{"formula": "InPt12Mn3", "sg": "P4/mmm, no. 123", "xc": "r²SCAN", "elongation of the crystal's equilibrium form": 1, "Wulff shape flatness": 1.16, "mean specific surface energy of the Wulff polyhedron [J/m²]": 1.72, "formation energy at a particle size of 5 nm [eV/atom]": -0.277, "Wulff shape sphericity Ψ": 0.92}
{"formula": "Ni5Mn", "sg": "Cmmm, no. 65", "case": "Al at an interstitial site (Al(i))", "xc": "r²SCAN", "remark": "with one Ni atom pushed out of its site, with the framework broken", "interstitial aluminum binding energy [eV]": -2.09}